Computed values

## InGaZnO₄ (amorphous, low density, 5.53 g/cm³), O atom (bonded to 2 In and 2 Zn at 1.90 to 2.21 Å), defect-free, melt-quenched sample 2
LAK on r2SCAN geometries results
remark: such values missed their lab check; a learned potential made the glass
C_Q (e²qQ/h) of ¹⁷O: -1.21 MHz